DFT results

Formula, Space group, Method, Result
BiAlTeO6, P6322, HSE06, formation energy -1.7 eV per atom
BaPdF6, No. 148, r2SCAN, net magnetic moment 0.0 μB per atom